[PET-OMAD-S (machine-learned potential)] La4O4TeS [Cmmm]: mean atomic volume = 20 Å^3/atom
[WC] trigonal Al1 C1 Mo3 N1 [#164], at the lattice parameters of Ti3AlCN: D(E) averaged from about 0.4 eV below to about 0.4 eV above E_F = 0.796 states/eV per atom
[PET-MAD-S 1.6 (machine-learned potential)] monoclinic Ag5 Sn1 [#5], (100)-plane biaxial strain: -1%: energy difference ΔE with respect to the unstrained lattice = 1.218 meV per atom, mean biaxial stress (tension positive) = -1.080 GPa
[LDA] Sn2GeSiO8 [C2/m]: E_f = -2.2 eV atom⁻¹
[vdW-DF-cx] MoRh2Zn [P4/mmm]: mean atomic volume = 14 Å^3/atom
[DD-RSH-CAM] α-aluminium arsenate: calculated band-gap energy = 9.4 eV
[r2SCAN] monoclinic Br3 Cl1 Pt1 [#9]: electron effective mass m* = 2.15 mₑ
[HSE06] tetragonal C1 Hf2 In1 Zr1 [#123], at the lattice parameters of Hf2TiInC: calculated band-gap energy = 0.0 eV
[PBEsol] CsGaPH [P3m1]: E_f = -0.4 eV atom⁻¹
[PBEsol] monoclinic Al1 In1 Si2 Sr2 Zn4 [#5]: mean bond length at the Al site for 4-fold coordination = 2.558 Å, mean bond length at the In site for 4-fold coordination = 2.684 Å
[r2SCAN] Ta2GeSi3 [P4/nmm]: E_f = -0.3 eV atom⁻¹
[LDA] cubic Cu1 Ga4 In1 O8 [#216]: D(E) averaged from about 0.4 eV below to about 0.4 eV above E_F = 0.465 states/eV per atom, maximum local spin moment = 0.059 μB